First-principles data

## NdCoSi2 (Cmcm)
r2SCAN results
mean Bader basin volume (Nd): 18.6 Å³
mean Bader basin volume (Co): 14.6 Å³
mean Bader basin volume (Si): 17.7 Å³

## AcRu2B2 (Fddd)
r2SCAN results
mean Bader basin volume (Ac): 22.8 Å³
mean Bader basin volume (Ru): 17.7 Å³
mean Bader basin volume (B): 10.2 Å³

## tetragonal adamantane (C10H16)
r2SCAN+rVV10 results
mean Bader basin volume (C): 7.7 Å³
mean Bader basin volume (H): 6.6 Å³

## CeGaSe2 (P2_1/m)
r2SCAN results
mean Bader basin volume (Ce): 20.6 Å³
mean Bader basin volume (Ga): 18.4 Å³
mean Bader basin volume (Se): 29.5 Å³

## FrLiPbS2 (C2/m)
r2SCAN+rVV10 results
mean Bader basin volume (Fr): 43.4 Å³
mean Bader basin volume (Li): 3.6 Å³
mean Bader basin volume (Pb): 32.2 Å³
mean Bader basin volume (S): 36.3 Å³

## HfNi2ZnSb2 (I-42d)
r2SCAN results
mean Bader basin volume (Hf): 14.5 Å³
mean Bader basin volume (Ni): 14.8 Å³
mean Bader basin volume (Zn): 13.9 Å³
mean Bader basin volume (Sb): 25.1 Å³

## Y3Pd3Cu2 (Cmcm)
r2SCAN results
mean Bader basin volume (Y): 15.9 Å³
mean Bader basin volume (Pd): 24.8 Å³
mean Bader basin volume (Cu): 17.3 Å³

## C12H6N4 (P21/c)
r2SCAN+rVV10 results
mean Bader basin volume (C): 9.8 Å³
mean Bader basin volume (H): 6.2 Å³
mean Bader basin volume (N): 18.7 Å³

## CrMn4Co3 (P4/mmm)
r2SCAN results
mean Bader basin volume (Cr): 12.4 Å³
mean Bader basin volume (Mn): 11.4 Å³
mean Bader basin volume (Co): 12.8 Å³

## Hf6Zr2Mn (P-62m)
r2SCAN results
mean Bader basin volume (Hf): 21.2 Å³
mean Bader basin volume (Zr): 23.6 Å³
mean Bader basin volume (Mn): 21.4 Å³

## hollandite-type KCr4O8
r2SCAN+U results
mean Bader basin volume (K): 17.5 Å³
mean Bader basin volume (Cr): 7.0 Å³
mean Bader basin volume (O): 11.9 Å³

## C14H16CoN6O4S2 (P-1)
r2SCAN+rVV10 results
mean Bader basin volume (Co): 9.0 Å³
mean Bader basin volume (C): 9.7 Å³
mean Bader basin volume (O): 17.1 Å³
mean Bader basin volume (N): 15.7 Å³
mean Bader basin volume (H): 4.3 Å³
mean Bader basin volume (S): 30.4 Å³

## V6Mo5Cr (Cmmm)
r2SCAN results
mean Bader basin volume (V): 10.9 Å³
mean Bader basin volume (Mo): 17.9 Å³
mean Bader basin volume (Cr): 13.8 Å³

## LaZn3As3 (P63/m)
r2SCAN+rVV10 results
mean Bader basin volume (La): 21.9 Å³
mean Bader basin volume (Zn): 16.6 Å³
mean Bader basin volume (As): 29.1 Å³

## Ca2Mn3CuGe4 (P-4m2)
r2SCAN results
mean Bader basin volume (Ca): 13.9 Å³
mean Bader basin volume (Mn): 14.8 Å³
mean Bader basin volume (Cu): 15.9 Å³
mean Bader basin volume (Ge): 24.3 Å³

## Ba8N2S (C2/m)
r2SCAN+rVV10 results
mean Bader basin volume (Ba): 59.9 Å³
mean Bader basin volume (N): 25.6 Å³
mean Bader basin volume (S): 37.1 Å³